DFT results

At the r2SCAN+rVV10 with HSE06 band edges level, I-42d ZnSnP2(100) on I4mm Pb2ZrTiO6(110) [perovskite (100)] (remark: this method missed its lab check) shows a conduction band offset ΔE_c (positive if lower in Pb2ZrTiO6) of -1.54 eV. According to r2SCAN+rVV10, NbTe2(20-1) on a Si(111) substrate has a dipole-induced potential shift at the interface of 0.90 eV. According to r2SCAN with HSE06's shift, a-Ge–Sb–Te (39 at.% Ge, 10 at.% Sb and 51 at.% Te) (remark: a learned potential made the glass; this method failed a lab check: Tauc gap, between like materials) has a calculated optical band gap (Tauc) of 0.475 eV. According to DD-RSH-CAM, vanadium at the Cu position in GaCuTeS (#9) has a (+/0) donor level above the valence band of 1.99 eV and a (+/0) donor level below the conduction band of 0.00 eV. According to r2SCAN + spin-orbit coupling, stage-1 rubidium graphite (remark: The undoped crystal's own electrons and holes change the coefficient by 10 μV/K or more up to 10²¹ per cm³ at 300 K, up to 10²¹ at 600 K and up to 10²¹ at 900 K, and the second set's often at heavier doping and lower temperature too. Those values, of which some even have their sign reversed, hang on the overlap, and on giving electrons and holes the same relaxation time. r2SCAN can close a real gap. HSE06 gives these bands no gap) has an undoped Seebeck coefficient at 300 K of -7 μV K⁻¹. According to r2SCAN + spin-orbit coupling, Pt8Rh2V (#12) has a MAE/V of 3.65 MJ/m³ and a magneto-crystalline anisotropy energy E_MCA of 1.2 meV per magnetic atom. At the r2SCAN meta-GGA level, iridium-193 Mössbauer spectra of Al3IrLa2 (#166) shows an Ir quadrupole splitting of 0.82 mm/s, a zz component of the Ir electric-field-gradient tensor in its principal axis system of 5.35 ×10²¹ V/m² and an EFG asymmetry (Ir) of 0.00. At the r2SCAN meta-GGA level, Ir2BaGeB (#107) shows a zz component of the Ir electric-field-gradient tensor in its principal axis system of 27.1 ×10²¹ V/m² and an EFG asymmetry (Ir) of 0.46. According to r2SCAN+rVV10, C2H6N4O4PRb (#43) has a root mean square displacement (RMSD) of N along the crystallographic a axis at 298 K of 0.137 Å, a b-axis RMS displacement of N at 298 K of 0.110 Å, a u_rms,∥c(N, 298 K) of 0.156 Å, a root mean square displacement (RMSD) of H along the crystallographic a axis at 298 K of 0.179 Å, a b-axis RMS displacement of H at 298 K of 0.152 Å and a u_rms,∥c(H, 298 K) of 0.199 Å. According to r2SCAN meta-GGA, Al3CuAs2Se2 (#115) (remark: signs depend on the cell's orientation) has a r51 Pockels coefficient of -0.60 pm/V and a r13 Pockels coefficient of -0.32 pm/V. According to r2SCAN meta-GGA, Sn4Pd3IrSr2 (#115) has a zz component of the Ir electric-field-gradient tensor in its principal axis system of -3.75 ×10²¹ V/m² and an EFG asymmetry (Ir) of 0.00. At the r2SCAN+rVV10 level, ZnCuBa2 (#194) shows a shortest Ba–Cu bond length of 3.36 Å. According to r2SCAN with HSE06 band edges, the point defect Tb_Ba in norsethite barium magnesium carbonate (#167) (remark: further charges may be stable) has a zero-phonon line energy E_ZPL for capture of a hole by the defect with charge -1 of 4.70 eV, an E_rel (h⁺ capture at q = -1) of 2.20 eV, an average phonon energy for hole capture in charge state -1 of 82 meV, a classical hole capture barrier from the configuration coordinate diagram (initial charge -1) of 0.70 eV, an emission maximum assuming radiative hole capture by a center of charge -1 of 2.49 eV and a 300 K emission peak width (FWHM) for capture of a VBM hole by the -1 charge state of 1.04 eV. At the r2SCAN + spin-orbit coupling level, TiFe6Ga (P4/mmm) shows an orbital magnetic moment of titanium with spins along c of -0.016 μB, an orbital magnetic moment of gallium with spins along c of -0.002 μB, an orbital moment per Ti atom (M ∥ a) of -0.023 μB and an orbital moment per Ga atom (M ∥ a) of -0.001 μB. At the r2SCAN+rVV10 shifted to the HSE06 gap level, C15H15N3O2S (#2) shows an Abbe number (ν_d) of 9.0. At the r2SCAN with HSE06 band edges level, Si(001) covered by SiO2, rough model (remark: the glass was annealed by switching bonds; this method missed its lab check) shows a VBO (hole barrier) of 3.48 eV and a barrier from the valence band of Si to the conduction band of SiO2 of 3.70 eV. At the HSE06 hybrid DFT level, BiBaF6 (#132) shows a calculated band gap of 1.53 eV. According to r2SCAN meta-GGA, garnet-type Ca3Ga2Ge3O12 (at 300 kelvin) has a median free path of the heat carriers of 69 nm, a median group velocity v_g of the heat carriers of 3.9 km/s and a median lifetime of the phonons responsible for heat conduction of 18 ps. At the r2SCAN meta-GGA level, AuPt2Ba6N (#146) shows a density of states at the Fermi level of 0.42 per eV per atom and a Sommerfeld parameter γ from the bare DOS at E_F of 10.0 mJ/(mol K²). According to r2SCAN meta-GGA, gold-197 Mössbauer spectra of Sn2AuPdBa (#129) has an Au quadrupole splitting of -0.19 mm/s, a zz component of the Au electric-field-gradient tensor in its principal axis system of -1.82 ×10²¹ V/m² and an EFG asymmetry (Au) of 0.00. According to r2SCAN with HSE06 band edges, the point defect Ti_Nb in Nb4SnBa6O18 (#166) (6c position, (x, y, z) = (0, 0, 0.28), growth chemical potentials minimizing the defect's E_form) has a ΔE_f(q = -1) with the Fermi energy at the VBM of 2.46 eV. At the r2SCAN meta-GGA level, Pd2IrCa8 (#8) shows a zz component of the Ir electric-field-gradient tensor in its principal axis system of -6.46 ×10²¹ V/m², an EFG asymmetry (Ir) of 0.11, an Ir NQCC (absolute value) of 127 MHz and a highest Ir NQR frequency of 63.8 MHz. According to HSE06 hybrid DFT, the point defect C_Si in Ba2Si (dibarium silicide) (#62) (remark: further charges may be stable) has a (2+/+) double donor level above the valence band of 0.03 eV and a (2+/+) double donor level below the conduction band of 0.27 eV. At the r2SCAN+rVV10 with HSE06 band edges level, FeSe2(101) on AlAs(110) shows a valence band offset ΔE_v (positive if lower in AlAs) of 0.25 eV and a conduction band offset ΔE_c (positive if lower in AlAs) of -0.17 eV. According to r2SCAN meta-GGA, Al3Fe2La (#191) has a La 5d PDOS per atom integrated over occupied states of 2.4, a centroid of the occupied La 5d PDOS (E_F = 0) of -2.35 eV, a La 4f PDOS per atom integrated over occupied states of 0.2, a centroid of the occupied La 4f PDOS (E_F = 0) of -1.71 eV, a Fe 3d PDOS per atom integrated over occupied states of 6.7 and a centroid of the occupied Fe 3d PDOS (E_F = 0) of -2.74 eV. At the r2SCAN+U+rVV10 level, NiCu2Rb2Cl6 (#2) shows an effective mass of electrons of 35.00 m0. According to r2SCAN + spin-orbit coupling, Mn6ScCa2Si6 (#139) has a MAE/V of 0.36 MJ/m³. At the r2SCAN+rVV10 shifted to the HSE06 gap level, NpCsTe2 (#166) shows an α at 589 nm (direct transitions only) of 12 per μm. According to HSE06 hybrid DFT, the point defect Cu_i in amorphous aluminum-nitrogen (50 at.% Al and 50 at.% N) (site-averaged) (remark: this method missed its lab check in oxides; a learned potential made the glass; only 1 of 6 sites gave a value) has a vertical transition level (+3 → +2) relative to the valence band maximum of 0.59 eV and a vertical CTL (+3 → +2) depth from the CBM of 2.90 eV. According to r2SCAN + spin-orbit coupling, PbMnP2O8 (#12) has a Mn orbital moment for magnetization along [−0.59 0.09 1] of -0.017 μB and a Mn orbital moment for magnetization along [1 −0.54 0.74] of -0.017 μB. According to r2SCAN meta-GGA, AlAg2La2 (#12) has a magnetic moment of 0.00 μ_B/atom. According to r2SCAN + spin-orbit coupling, mobile electrons in Sb2Te5 (#12) (remark: The undoped crystal's own electrons and holes change the coefficient by 10 μV/K or more up to 10¹⁹ per cm³ at 600 K and up to 10¹⁹ at 900 K, and the second set's often at heavier doping and lower temperature too. Those values hang on the gap, and on giving electrons and holes the same relaxation time. r2SCAN usually makes a gap too narrow. HSE06 gives these bands a gap of 0.49 eV) has a largest ratio of power factor to scattering time at 600 K of 30 ×10¹⁰ W/(m K² s) and a largest ratio of power factor to scattering time at 900 K of 51 ×10¹⁰ W/(m K² s).